DFT results

trigonal CaBiAsO₆ (space group P312, #149) by DFT-LDA (remark: doubtful: it includes the strain energy of another functional's geometry) => mixing enthalpy with respect to P3̄1m CaBi₂O₆ and P3̄1m CaAs₂O₆ 30.28 meV/atom